According to r2SCAN+rVV10, potassium sodium aluminum arsenide (K₂NaAlAs₂) (Ibam) has a calculated least direct gap of 1.94 eV.
According to r2SCAN, from the Fermi surface, WGe₂ (tungsten digermanide) (Pnma) has a mean plasma frequency of 1.63 eV.
At the r2SCANh level, MgHg2Se3 (Imm2) shows a calculated band gap of 0.98 eV.
According to r2SCAN+rVV10, Hf2AlC MAX phase (P63/mmc) has a magnetic moment of 0.00 μB per atom.
According to r²SCAN, Nb₂C (diniobium carbide) (P-3m1) has a density of 7.75 g/cm³, an energy above competing phases of 11 meV/atom, a cohesive energy of 7.41 eV/atom and a states at Fermi level of 0.27 per eV per atom. In the lab, Nb2C (P-3m1) shows a density of 7.85 g/cm³ (Mo2C type, x-ray). In the lab, Nb2C (hexagonal, P63/mmc) shows a cohesive energy of 8.1 eV per atom (atomization energy from thermochemical data at 298 K).
At the r²SCAN level, Ba4ZrO6 (R-3c) shows a lattice thermal conductivity in its best direction at 300 K by the Boltzmann equation in r2SCAN of 2.69 W/(m K).
At the r²SCAN level, BaPdCd₂ intermetallic (Cmcm) shows a London penetration depth without defects in r2SCAN, with any correction for spin-orbit coupling of 59 nm, a coherence length without defects in r2SCAN, with any correction for spin-orbit coupling of 3679 nm, a product of λ and the phonons' mean square energy in r2SCAN, with any correction for spin-orbit coupling of 37 meV² and a logarithmic mean energy of the phonons that couple in r2SCAN, with any correction for spin-orbit coupling of 8.3 meV.
According to r²SCAN, the ordered PdIn₀.₅Al₀.₅(110) surface (P4/mmm) has a work function of 4.64 eV.
At the G0W0@r2SCAN, with spin-orbit coupling where it matters, averaged at 300 K, over all directions level, AgCdInS3 (Cm) shows a mean hole mass by G0W0 of 0.838 mₑ.
At the r2SCAN+rVV10 level, Y₃SiTe₂ (Immm) shows a formation energy of -1.44 eV per atom.
According to r²SCAN, CsTh₂P₃O₁₂ (C2/c) has a bulk modulus of 98 GPa.
According to HSE06, kesterite SnBeCu₂S₄ has a calculated band gap of 1.75 eV.